DFT results

formula  case  functional  remark  activation barrier (from the adsorbed state) [eV]  transition-state energy (relative to the separated reactants) [eV]  overall barrier (largest rise from any state to a later one, desorption included) [eV]
hydroxylated (101) surface of α-cristobalite SiO₂, 4.9 OH nm⁻², all single silanols  reaction O-SiH2(NHtBu)* + NH3 → O-SiH2(NH2)* + tBuNH2 (co-reactant's ligand exchange; following O-H* + SiH2(NHtBu)2 → O-SiH2(NHtBu)* + tBuNH2; the grafted Si is bonded to one O of the surface), in-plane supercell area 1.63 nm²  HSE06-D3(BJ)//r2SCAN+rVV10  r2SCAN+rVV10 missed its lab check on barriers; a higher saddle may lie on the way; a lower path may exist  0.95  0.27  1.13